monoclinic AlLiO10Si4 (space group P2/c) by r²SCAN => distance to the next valence band 0.00 eV
BaMgAsF (space group P4/nmm) by r²SCAN => distance to the next valence band 0.00 eV
rhombohedral BaH6Si (space group R-3m) by r²SCAN => distance to the next valence band 1.04 eV
BaSr2In6O12 (space group P-6) by r²SCAN => distance to the next valence band 0.00 eV